DFT results

| Compound | Space group | System | Theory | V/N [Å³/atom] |
|---|---|---|---|---|
| MgMnCoPt | P-42m | -1% equibiaxial strain in (100) | r2SCAN | 14.1 |